At the r²SCAN+D4 level, arsenic trisulfide (As2S3) (C2/m) (remark: doubtful: it includes the strain energy of another functional's geometry) shows a formation energy of -0.2 eV/atom. Experiment gives As2S3 (orpiment, P21/c) a formation enthalpy of -96.2 kJ/mol (298.15 K). According to SOGGA, Au8ZnAl2 (P-1) (remark: doubtful: it includes the strain energy of another functional's geometry) has a formation energy of -0.2 eV/atom. At the r2SCAN meta-GGA level, TiTaNi2Si2 (Amm2) shows a formation energy of -0.4 eV/atom. At the rSCAN level, LiAg3Cl4 (I-42m) (remark: doubtful: it includes the strain energy of another functional's geometry) shows a formation energy of -0.9 eV/atom. At the DFT (PBEsol) level, FePdNi2Pt (P1) shows a formation energy of -0.1 eV/atom. At the r2SCAN meta-GGA level, Li2SiS3 (Cc) shows a formation energy of -1.2 eV/atom. According to HSE06 hybrid DFT, Ti2Si (P63/mmc) (remark: doubtful: it includes the strain energy of another functional's geometry) has a formation energy of -0.7 eV/atom. According to MACE-MPA-0 (machine-learned potential), YNi2Sb2 (P4/nmm) has a formation energy of -0.6 eV/atom. At the WC level, CaInAs (P4/nmm) (remark: doubtful: it includes the strain energy of another functional's geometry) shows a formation energy of -0.7 eV/atom. At the MACE-MPA-0 (machine-learned potential) level, CaNi2Ga (P63/mmc) shows a formation energy of -0.4 eV/atom. At the DFT (PBEsol) level, WPt5Cu4 (P4/mmm) shows a formation energy of -0.2 eV/atom. According to r2SCAN meta-GGA, CoPtO3 (Cmmm) has a formation energy of -0.9 eV/atom. According to r2SCAN meta-GGA, CdSbP (C2) has a formation energy of -0.1 eV/atom. According to DFT-LDA, a sheet of TiZrTaSe6 (R3) (1 layer) (remark: doubtful: it includes the strain energy of another functional's geometry) has a formation energy of -1.0 eV/atom. At the HSE06 hybrid DFT level, KGaPo2 (I4/mcm) shows a formation energy of -0.6 eV/atom. According to DFT (PBEsol), ScPt2Zn (I-4m2) has a formation energy of -0.9 eV/atom. According to PET-OMAD-S+D3(BJ) (machine-learned potential), a sheet of Ga2Te5 (C2/m) (1 layer) has a formation energy of 0.0 eV/atom. At the r²SCAN+D3(BJ) level, a sheet of TiVSn2S8 (P2/m) (1 layer) shows a formation energy of -0.8 eV/atom. At the MACE-MPA-0 (machine-learned potential) level, BaSrSnGeN4 (I-4) shows a formation energy of -0.4 eV/atom. According to r2SCAN meta-GGA, Ti6Ge2Pt (P-62m) has a formation energy of -0.7 eV/atom. According to MACE-MPA-0 (machine-learned potential), YNiIn (P-62m) has a formation energy of -0.5 eV/atom. According to HSE06 hybrid DFT, Bi2Si3O9 (P63/m) (remark: doubtful: it includes the strain energy of another functional's geometry) has a formation energy of -2.4 eV/atom. At the DFT (PBEsol) level, La4PdPt3Si4 (C2) shows a formation energy of -1.1 eV/atom. At the HSE06 hybrid DFT level, CaMg11Pd (C2/m) shows a formation energy of -0.2 eV/atom. At the OFR2 level, TiIrO4 (Pmn21) (remark: doubtful: it includes the strain energy of another functional's geometry) shows a formation energy of -2.0 eV/atom. At the DFT (PBEsol) level, Ga2Al2PSbAs2 (Pm) shows a formation energy of -0.3 eV/atom. According to HSE06 hybrid DFT, ZrMoN2 (Pnma) (remark: doubtful: it includes the strain energy of another functional's geometry) has a formation energy of -1.2 eV/atom. At the r2SCAN meta-GGA level, Ba2SrPd (Immm) shows a formation energy of -0.4 eV/atom. At the r²SCAN-L level, CaSc4Ga5 (P4/mmm) (remark: doubtful: it includes the strain energy of another functional's geometry) shows a formation energy of -0.6 eV/atom. At the r2SCAN meta-GGA level, FeCo4PdPt5Cu (Pm) shows a formation energy of -0.2 eV/atom. At the SOGGA level, Mg2Zr6Co5Ru3 (Pm) (remark: doubtful: it includes the strain energy of another functional's geometry) shows a formation energy of -0.3 eV/atom. According to r2SCAN meta-GGA, Cu2HgSnSeS3 (Cm) has a formation energy of -0.4 eV/atom.